r2SCAN meta-GGA predicts that Fe2Rh3Pd in P4/mmm has a maximum magnetic moment on an individual atom of 3.30 μ_B, a saturation magnetisation μ_0M_s of 0.00 T, a magnitude of the spin polarization at the Fermi level of 0.00 % and an energy of the lowest non-ferromagnetic order relative to the ferromagnetic state of -33 meV per magnetic atom.

r2SCAN meta-GGA gives TaWSi4 in P6422 a mass density of 9.54 g/cc, an E_compound − E_competing phases of 42 meV atom⁻¹, an E_coh of 6.11 eV/atom and a N(E_F) of 0.22 per eV per atom.

r2SCAN meta-GGA predicts that a (01-15)-oriented Cu3In(BO3)2 surface in R-3 has a valence band maximum below the vacuum level of 4.73 eV.

r2SCAN meta-GGA predicts that a (10-18)-oriented Ti3Ir2AlB4 surface in P63/mmc has an E_vac − E_F of 4.52 eV.

r2SCAN meta-GGA predicts that Cd15ZnSe15S17 in R3 has a shallow-donor binding energy in the hydrogenic effective-mass approximation of 39.6 meV, an effective donor Bohr radius a_D of 12.4 Å, a hydrogenic acceptor binding energy of 44.4 meV, a hydrogenic acceptor radius of 11.1 Å and an effective static dielectric constant seen by a point charge of 14.8.

r2SCAN meta-GGA gives a (151)-oriented ZrGeSi surface in Cmcm an E_vac − E_F of 4.22 eV.

HSE06 hybrid DFT predicts that KPb14MoS16 in I4/mmm has a theoretical band gap of 0.37 eV.

r2SCAN+rVV10 predicts that the (10-10) surface of wurtzite AlAs in P63mc has a semilocal EA of 3.48 eV and a depth of the valence band maximum below the vacuum level in semilocal DFT of 5.57 eV. Experimentally, AlAs (F-43m) has an ionisation energy of 6 eV. Experimentally, AlAs (zincblende, F-43m) has an electron affinity of 3.5 eV (298 K).

r2SCAN meta-GGA predicts that a (010)-oriented surface of K2SiO3 (potassium metasilicate) in Cmce has a surface formation energy of 0.24 J/m2.

r2SCANh predicts that Sr4Ag6HgCd(AsO4)6 in P1 has a theoretical band gap of 2.13 eV.

r2SCAN meta-GGA predicts that a (031)-oriented Ti3Ta5Ir8Cu3Si8 surface in Amm2 (remark: may be polar) has a surface formation energy of 2.16 J/m2.

DFT (PBEsol) predicts that a (112)-oriented ThZrBi surface in I4/mmm has a surface formation energy of 1.20 J/m2.

r2SCAN meta-GGA predicts that K3Na3LiAl3Ge2O12 in P1 has a bulk modulus B of 63 GPa.

HSE06 hybrid DFT gives RbSbO3 in R-3 a theoretical band gap of 4.56 eV.

a fit to the RPA's screening (on r2SCAN's bands) gives NaBiS2 (sodium bismuth sulfide) in Fd-3m a screening parameter μ of 1.19 Å⁻¹.

r2SCAN meta-GGA predicts that a (110)-oriented Ba4Al6O12Te surface in I-43m (remark: may be polar) has a surface formation energy of 1.20 J/m2.